First-principles data

| formula | system | theory | remark | adsorption energy of the intact molecule, negative when bound [eV] |
|---|---|---|---|---|
| Ru(0001) (clean surface) | tetrakis(tert-butoxo)hafnium adsorbed on a full inhibitor layer of pyridine (bound by pyridine → pyridine*; 2.5 per nm²), less one molecule per cell,, 1.57 nm² periodic slab model | r2SCAN+rVV10 | not checked against measurements | -1.16 |
| non-crystalline SiO2 with 4.1 surface OH groups per square nanometer | (2,4-dimethylpentadienyl)(ethylcyclopentadienyl)ruthenium adsorbed on a full inhibitor layer of bis(dimethylamino)dimethylsilane (bound by SiMe2(NMe2)2 + H* → SiC4H12N* + C2H7N; 2.1 per nm²), 1.45 nm² periodic slab model | optB88-vdW//r2SCAN+rVV10 | not checked against measurements; one patch of a glass that a learned potential made; the slab has a lower form | -1.11 |